Simulation summary

Task: estimate the r²SCAN result for Cs2B12Cl12 (R-3, no. 148) (T = 300 K).
Answer: four-phonon percentage of the total scattering rate of heat-carrying phonons 20 and off-diagonal contribution to lattice thermal conductivity in percent 45

Q: What does r²SCAN give for the 193Ir Mössbauer spectrum of LaIrGaN (P4/nmm)?
A: The quadrupolar splitting for Ir is 3.22 mm/s, the main component V_zz of the EFG tensor at Ir is 20.9 ×10²¹ V/m² and the Ir-site field-gradient asymmetry parameter is 0.00.

Task: estimate the DD-RSH-CAM result for As vacancy in IrAs3 (Im-3).
Answer: (−1/−2) level relative to the valence band maximum 0.05 eV and (−1/−2) level's depth below the conduction band minimum 0.46 eV

Q: What does r2SCAN+rVV10 give for Cs2RbO (C2/m, no. 12)?
A: The plasma frequency ω_p is 0.26 eV, the RMS Fermi velocity is 1.78 ×10⁵ m/s, the minimum plasma frequency is 0.18 eV and the highest plasma frequency ω_p in any direction is 0.32 eV.

Q: What does r2SCAN + spin-orbit coupling give for ScWMoO6 (P-31c, no. 163)?
A: The MAE/V is -0.31 MJ/m³ and the E_MCA is -0.20 meV per magnetic atom.

Task: estimate the r2SCAN + spin-orbit coupling result for ordered W0.5Mo0.5Te1.5Se0.5 (P-6m2, no. 187).
Answer: energy separation of the spin-split valence bands 510 meV

Q: What does r²SCAN give for SrAl2TeO6 (C2/c)?
A: The electron polaron mass is 8.1 m0.

Task: estimate the HSE06 + spin-orbit coupling result for CB electrons in Sr2Ca2Bi2O (I4/mmm, no. 139).
Answer: maximum S²σ/τ at 600 K 6.7 ×10¹⁰ W/(m K² s)